MnNiP6 (space group C2/m); r2SCAN; ⟨q_Bader⟩(Mn): 0.64 e; ⟨q_Bader⟩(Ni): 0.19 e; ⟨q_Bader⟩(P): -0.14 e
Mg3Ir4Ge4 (space group Immm); r2SCAN; perceptual lightness L*: 75; a* value: 2; b* value: 3; CIELAB chroma: 4
ScPd2Ge3 (space group I4/mmm); r2SCAN; real dielectric function ε1(633 nm): -6.7; imaginary permittivity ε″ at 633 nm: 26
NdBiO4 (space group P2/c); r2SCAN; mean Bader atomic volume of neodymium: 15.9 Å3; mean Bader atomic volume of bismuth: 13.6 Å3; mean Bader atomic volume of oxygen: 14.0 Å3
C4H10Cl2N2NiO2 (space group P21/c); HSE06; calculated energy band gap: 5.15 eV
Fe-langasite Ba3Fe3NbSi2O14; r²SCAN+U; electric field gradient Vzz at Ba: 6.29 ×10²¹ V/m²; (Vxx − Vyy)/Vzz at the Ba site: 0.92; Ba quadrupolar coupling constant CQ (absolute value): 35.9 MHz; position of the highest-frequency peak in the barium NQR spectrum: 20.4 MHz; electric field gradient Vzz at Fe: -6.79 ×10²¹ V/m²; (Vxx − Vyy)/Vzz at the Fe site: 0.07
MnAu2F8 (space group P-1); HSE06; calculated minimum vertical gap between the valence and conduction bands: 1.30 eV; calculated fundamental gap including spin–orbit effects: 1.25 eV
Sc2Zr4Sn3N3 (space group C2/c); r2SCAN; Sn 5p electron count per atom (filled states): 2.8; mean energy of the filled tin 5p states measured from the Fermi level: -3.23 eV; N 2p electron count per atom (filled states): 4.1; mean energy of the filled nitrogen 2p states measured from the Fermi level: -5.16 eV
FrPaAs2 (space group R-3m); r²SCAN+rVV10; electric field gradient Vzz at Fr: -40.3 ×10²¹ V/m²; (Vxx − Vyy)/Vzz at the Fr site: 0.00; electric field gradient Vzz at Pa: 24.0 ×10²¹ V/m²; (Vxx − Vyy)/Vzz at the Pa site: 0.00; electric field gradient Vzz at As: 4.59 ×10²¹ V/m²; (Vxx − Vyy)/Vzz at the As site: 0.00
Mn4ZnSnC2 (space group P-6m2); r2SCAN; ⟨q_Bader⟩(Mn): 0.87 e; ⟨q_Bader⟩(Zn): -0.27 e; ⟨q_Bader⟩(Sn): -0.34 e; ⟨q_Bader⟩(C): -1.42 e
Na3FeH7 (space group P4_2/mnm); r2SCAN; Fe 3d electron count per atom (filled states): 7.1; band center ε_3d − E_VBM of occupied Fe states: -1.28 eV; H 1s electron count per atom (filled states): 1.3; band center ε_1s − E_VBM of occupied H states: -3.42 eV
Ra2BeSb2 (space group Ibam); r²SCAN+rVV10; calculated minimum vertical gap between the valence and conduction bands: 0.86 eV; calculated fundamental gap including spin–orbit effects: 0.65 eV